* Pb2HfTiO6 (space group Pmm2): SevenNet-0 (machine-learned potential) lowest zone-center optical phonon frequency (negative if imaginary) -40.80 cm⁻¹
* Al$_{2}$GaSb$_{3}$ (space group P3m1): PBE+D3 lowest zone-center optical phonon frequency (negative if imaginary) 47.49 cm⁻¹